At the PBEsol level, Li2MgZnN2 (R3m) shows a C13 of 64.44 GPa, a C33 of 204.0 GPa, a C44 of 103.5 GPa, a polycrystalline Poisson's ratio ν (Hill average) of 0.192, a v_L (polycrystal) of 7.862 km/s and an isotropic aggregate V_S of 4.852 km/s.